DFT results

We ran HISS on monoclinic BeIn2O6Si [P21/c] and found that its calculated E_g (HISS) is 5.21 eV and its calculated excess of the smallest direct bandgap over the fundamental bandgap at the HISS level is 0.00 eV.
When monoclinic Hf13N12Te12 [P2/m] is calculated with r2SCAN, the density is 9.07 g/cm^3, the energy above the convex hull of competing phases is 44 meV per atom, the cohesive energy per atom is 5.90 eV/atom and the total density of states (TDOS) at E_F is 0.22 per eV per atom.
When the point defect H_i in monoclinic AlI5NbS2 [C2/m] is calculated with r2SCAN+rVV10, against HSE06's band edges, the E_f(H_i⁺) at the VBM referenced to H2(g) is 1.09 eV.
When tetragonal Ir3Mn2Ru [P4/mmm] is calculated with r2SCAN, the maximum local moment m_max is 3.50 μ_B, the saturation magnetic polarisation J_s is 0.00 T, the magnitude of the spin polarisation P at the Fermi energy is 0.00 % and the energy gain of the FM state over the most stable alternative spin configuration is -349 meV per magnetic atom.
When monoclinic O4RhTa [P2] is calculated with r2SCAN, the formation enthalpy is -2.17 eV/atom.
When rhombohedral MgSi62Tc [R3m] is calculated with r2SCANh, the formation enthalpy is 0.05 eV/atom.
We ran r2SCAN on LaCo2Al3 [Cmcm] and found that its calculated band-gap energy is 0.00 eV.
When trigonal CoS4Ti2 [P-3m1] is calculated with r2SCAN, the bulk modulus B is 70 GPa.
We ran r2SCAN+rVV10 on the (10-11) face of rhombohedral KMoPb12S14 [R-3] and found that its surface energy per unit area is 0.45 J m-2.
We ran r2SCAN+rVV10 on the (21-30) face of hexagonal AlAs (aluminum arsenide) [P63mc] and found that its surface energy per unit area is 1.00 J m-2.
When the (100) face of tetragonal BeCuGa4Ir6 [P4mm] is calculated with r2SCAN, the surface energy per unit area is 1.99 J m-2.
We ran r2SCAN on orthorhombic TiB (titanium monoboride) [Cmmm] and found that its calculated band-gap energy is 0.00 eV. In experiments on TiB (Pnma), the band gap is 0 eV (a metal, no gap).
We ran PBEsol on rhombohedral C2MoTi [R-3m] and found that its volume is 9.9 Å3/atom.
When tetragonal Ru3SbSc4Sr [P4/nmm] is calculated with r2SCAN, the bulk modulus B is 83 GPa.
When the (001) surface of K3PdH3 [P42/mnm] is calculated with r2SCAN, the surface energy per unit area is 0.37 J m-2.
We ran PBEsol on AcSi2 [P6/mmm] and found that its calculated band-gap energy is 0.00 eV.